We ran DFT-PBEsol on the band of the bend of SiH bonded to two Si and Sn (the lower in wavenumber of 2 such; one mode per cell) at the reacting site after the step H* + H* → H2(g) (at neighbouring atoms of two dimers in one row (Si-H and Sn-H)) on Si(001)-2x1 with a chemisorbed H layer (in-plane cell area of 2.4 nm²) (remark: not checked against measurements; the product may have lower forms; rough, from few k-points) and found that its IIR per cell (in-plane, x + y) is 140 km/mol.
When the band of the O-H stretch of OH bonded to Si (one mode per cell) at the reacting site after the step Ge-O-H* + HfCl4 → Ge-O-HfCl3* + HCl (earlier: GeCl4 binds at O-H and loses Cl as HCl, then H2O replaces the grafted group's Cl with OH, releasing HCl (three times)) on Q³ α-cristobalite SiO2(101) surface (4.9 SiOH nm⁻²) (in-plane cell area of 1.6 nm²) is calculated with DFT-PBEsol (remark: not checked against measurements; the product may have lower forms), the IR intensity per cell with the field normal to the surface is 0.0 km/mol.
We ran r2SCAN+rVV10 on the band of the bend of OH bonded to two Hf (the 4th highest in wavenumber of 4 such; one mode per cell) at the reacting site before the step O-H* + O-MoO2Cl* → (O)2MoO2* + HCl (earlier: MoO2Cl2 binds at O-H and loses Cl as HCl) on hydroxylated (-111) face of monoclinic-phase HfO2 with singly coordinated OH at 2.3 nm⁻² and bridging OH at 2.3 nm⁻² (in-plane cell area of 1.3 nm²) (remark: not checked against measurements; other bonds also changed, which the equation doesn't show; less sure, as it couples to atoms that were held) and found that its IR intensity per cell with the field normal to the surface is 11 km/mol.
We ran DFT-PBEsol on the band of the symmetric C-H stretch of CH3 bonded to N (mixed with the C-H stretch of CH3 bonded to N; the lower in wavenumber of 2 such; 4 modes per cell) at the reacting site after the step N-H* + Hf(NMe2)4 → N-Hf(NMe2)3* + HNMe2 on amorphous Si3N4 with 4.3 NH2 and 4.3 NH per nm² (1.2 nm² cell) (remark: not checked against measurements; one small patch, and a learned potential made the glass; the product may have lower forms) and found that its IR intensity per cell with the field normal to the surface is 150 km/mol.
When the band of the wag of NH2 bonded to Al (mixed with the torsion of NH2 bonded to Al; the 3rd highest in wavenumber of 4 such; 3 modes per cell) on AlN(0001), with NH2 on three in four of the top Al atoms and NH3 on the rest (1.0 nm² cell) is calculated with DFT-PBEsol (remark: not checked against measurements; the slab has an unscreened polarization field; rough, from few k-points), the IIR per cell (in-plane, x + y) is 40 km/mol.
When the band of the O-H stretch of hydrogen-bonded OH bonded to Ga and In (one mode per cell) at the reacting site before the step O-SiH3* + H2O → O-SiH2(OH)* + H2 (earlier: SiH3(NiPr2) binds at O-H and loses NiPr2 as HNiPr2) on amorphous InGaZnO4 with 6.9 OH/nm² (in-plane cell area of 1.2 nm²) is calculated with DFT-PBEsol (remark: not checked against measurements; one small patch, and a learned potential made the glass), the IR intensity per cell with the field normal to the surface is 9.7 km/mol.
When the band of the O-H stretch of hydrogen-bonded OH bonded to two Al (the higher in wavenumber of 2 such; one mode per cell) at the reacting site before the step O-H* + HfCl4 → O-HfCl3* + HCl on amorphous Al2O3 with 7.2 OH/nm² (in-plane cell area of 1.1 nm²) is calculated with DFT-PBEsol (remark: not checked against measurements; one small patch, and a learned potential made the glass; other bonds also changed, which the equation doesn't show; rough, from few k-points), the IIR per cell (in-plane, x + y) is 120 km/mol.
We ran rev-vdW-DF2 on the band of the antisymmetric C-H stretch of CH3 bonded to Si (4 modes per cell) at the reacting site after the step SiMe3* → SiMe2* + Me* (earlier: SiMe3(NMe2) dissociates at its bond to NMe2) on clean Al(111) (in-plane cell area of 1.1 nm²) (remark: not checked against measurements; the product may have lower forms) and found that its IR intensity per cell with the field normal to the surface is 6.7 km/mol.
When the band of the scissor of PH2 bonded to Si (one mode per cell) at the reacting site after the step PH3(g) → PH2* + H* (at the two atoms of one dimer (bare Si and bare Si)) on Si0.75Ge0.25(001)-2×1 (clean) (in-plane cell area of 2.4 nm²) is calculated with DFT-PBEsol (remark: not checked against measurements; the product may have lower forms; rough, from few k-points), the IIR per cell (in-plane, x + y) is 34 km/mol.
We ran DFT-PBEsol on the band of the Mo-C stretch of C bonded to three Mo, O and W (the lower in wavenumber of 2 such; one mode per cell) at the reacting site after the step W(CO)6 → W(CO)5* + CO* on bare Mo(110) (1.1 nm² cell) (remark: not checked against measurements; the product may have lower forms) and found that its IR intensity per cell with the field normal to the surface is 0.9 km/mol.
When the band of the W-O stretch of O bonded to Mo and three W (mixed with the antisymmetric W-O stretch of O bonded to Mo and three W; antisymmetric Mo-O stretch of O bonded to Mo and three W; the 3rd highest in wavenumber of 3 such; one mode per cell) at the reacting site after the step MoO2Cl* → MoO2* + Cl* (earlier: MoO2Cl2 dissociates at its bond to Cl) on clean W(110) (in-plane cell area of 1.1 nm²) is calculated with DFT-PBEsol (remark: not checked against measurements; other bonds also changed, which the equation doesn't show; the product may have lower forms), the IR intensity per cell with the field normal to the surface is 0.0 km/mol.
We ran r2SCAN+rVV10 on the band of the bend of OH bonded to two Zr (the 2nd highest in wavenumber of 3 such; 4 modes per cell) at the reacting site before the step O-H* + HfCl4 → O-HfCl3* + HCl on hydroxylated m-ZrO2(001) with 7.5 bridging OH/nm² (in-plane cell area of 1.1 nm²) (remark: not checked against measurements) and found that its IR intensity per cell with the field normal to the surface is 49 km/mol.